a free-standing (-101) film of 8 cation layers cut from monoclinic (P21/c) ZrO2, with 5 H2O taken up on each face per 35 Å² cell by r2SCAN+rVV10 (remark: not checked against measurements) => surface stress f along the 5.23 Å cell axis (f > 0 for tension) -0.03 N/m, surface stress σ_s perpendicular to the 5.23 Å cell vector (negative if compressive) 1.83 N/m